1. (0001)-oriented SiC (4H polytype) with one hydrogen atom bonded to each uppermost silicon atom, band of the Hf-Cl stretch of Cl bonded to Hf (mixed with the motion of the slab's own bonds; 2 modes per cell) at the reacting site after the step Si-H* + HfCl4 → Si-HfCl3* + HCl, cell covering 1.0 square nanometres: rev-vdW-DF2 (remark: the product may have lower forms; less sure, as it couples to atoms that were held) intensity-weighted band center in the harmonic approximation 363 cm-1
2. Si(100)-(2×1), with one NH2 and one H on each dimer, and every NH2 on the same side of the row, band of the scissor of NH2 bonded to Si (2 modes per cell) at the reacting site after the step N-H* + SiMe3(NMe2) → N-SiMe3* + HNMe2, 1.2 nm² cell: r2SCAN+rVV10 (remark: the product may have lower forms) intensity-weighted band center in the harmonic approximation 1568 cm-1, harmonic vibrational frequency upon H-to-D isotopic substitution 1159 cm-1
3. β-Si<sub>3</sub>N<sub>4</sub>, interstitial Si, charge +3, Cs symmetry, local vibrational mode: the highest of 2 found about its light atoms, mostly of atoms other than the defect's Si, in a phonon gap: PBEsol at r2SCAN's lattice (remark: its lab check passed, but had no case like this; further local modes may be missing; may lie within the host's longitudinal optical band) harmonic vibrational frequency 772 cm-1
4. OH-terminated amorphous SiO<sub>2</sub> (4.1 OH nm⁻²), loss peak (mostly the O-H stretch of hydrogen-bonded OH bonded to Si; the higher in wavenumber of 2 such) in the infrared difference spectrum (after less before, reacting groups only, field normal to the surface, 20 cm-1 line width) of the step O-H* + O-Hf(C5H5)(NMe2)2* → (O)2Hf(C5H5)(NMe2)* + HNMe2 (earlier: HfCp(NMe2)3 binds at O-H and loses NMe2 as HNMe2), cell covering 1.5 square nanometres: r2SCAN+rVV10 (remark: such values missed their lab check in r2SCAN+rVV10; one small patch, and a learned potential made the glass; the product may have lower forms) harmonic frequency 3534 cm-1
5. wurtzite GaN [P6<sub>3</sub>mc, No. 186], Si atom occupying a Ga lattice site complexed with interstitial N, charge 0, Cs symmetry, local vibrational mode: the 3rd highest of 11, mostly of atoms other than the defect's N and Si: HSE06 at r2SCAN's lattice harmonic vibrational frequency 861 cm-1
6. hydroxylated α-Al<sub>2</sub>O<sub>3</sub>(0001) surface with 15.3 bridging OH groups per nm², band of the Al-O stretch of OH bonded to two Al and Hf (mixed with the motion of the slab's own bonds; skeletal bend at Al bonded to six O; one mode per cell) at the reacting site before the step O-HfCl3* + H2O → O-HfCl2(OH)* + HCl (earlier: HfCl4 binds at O-H and loses Cl as HCl), cell covering 1.4 square nanometres: DFT-PBEsol (remark: such values missed their lab check in r2SCAN+rVV10; less sure, as it couples to atoms that were held) harmonic frequency 612 cm-1
7. Si<sub>0.5</sub>Ge<sub>0.5</sub>(100)-(2×1) at 1 ML H coverage (one H on each dimer atom), band of the symmetric N-C stretch of CH3 bonded to N (mixed with the rock of CH3 bonded to N; 3 modes per cell) at the reacting site after the step Si-H* + Hf(NMe2)4 → Si-Hf(NMe2)3* + HNMe2, cell covering 1.2 square nanometres: rev-vdW-DF2 (remark: one random arrangement of the alloy; the product may have lower forms) intensity-weighted band center in the harmonic approximation 935 cm-1
8. hydroxylated m-ZrO<sub>2</sub>(-111) with 4.5 bridging OH/nm², band of the O-H stretch of OH bonded to two Zr (the lower in wavenumber of 2 such; one mode per cell) at the reacting site after the step O-H* + MoO2Cl2 → O-MoO2Cl* + HCl, cell covering 1.3 square nanometres: r2SCAN+rVV10 (remark: such values missed their lab check in r2SCAN+rVV10; the product may have lower forms) harmonic frequency 3780 cm-1, ν<sub>anh</sub> (Morse estimate) 3595 cm-1, harmonic vibrational frequency upon H-to-D isotopic substitution 2751 cm-1
9. (2×1)-reconstructed Ge(100) surface with each dimer capped by one OH and one H and all OH on the same side of the row, band of the rock of CH3 bonded to Si (mixed with the antisymmetric Si-C stretch of CH3 bonded to Si; the 2nd highest in wavenumber of 3 such; 2 modes per cell) at the reacting site after the step O-H* + SiMe3(NMe2) → O-SiMe3* + HNMe2, cell covering 1.3 square nanometres: r2SCAN+rVV10 (remark: the product may have lower forms) intensity-weighted band center in the harmonic approximation 756 cm-1, harmonic vibrational frequency upon H-to-D isotopic substitution 620 cm-1
10. monoclinic HfO<sub>2</sub> [P2<sub>1</sub>/c, No. 14], C atom occupying an O lattice site complexed with a Zr atom occupying a Hf lattice site, charge +4, at a 3-fold site of O, C1 symmetry, local vibrational mode: the 3rd highest of 3: PBEsol at r2SCAN's lattice (remark: its lab check passed, but had no case like this; may lie within the host's longitudinal optical band) harmonic vibrational frequency 833 cm-1
11. gaseous CBr2I⁻, singlet, anion of: dibromoiodomethyl radical: ωB97X-D3(BJ) harm. freq. (mode 1/6, ascending) 123 cm-1, harm. freq. (mode 2/6, ascending) 124 cm-1, harm. freq. (mode 3/6, ascending) 178 cm-1, harm. freq. (mode 4/6, ascending) 457 cm-1, harm. freq. (mode 5/6, ascending) 517 cm-1, harm. freq. (mode 6/6, ascending) 518 cm-1
12. HfSiO<sub>4</sub> [I4<sub>1</sub>/amd, No. 141], Ti atom occupying a Hf lattice site complexed with H in an interstitial position, charge +1, C1 symmetry, local vibrational mode: the 2nd highest of 4, a bend or wag of H across its bond to O: RPBE at r2SCAN's lattice (remark: may lie within the host's longitudinal optical band) harmonic vibrational frequency 1156 cm-1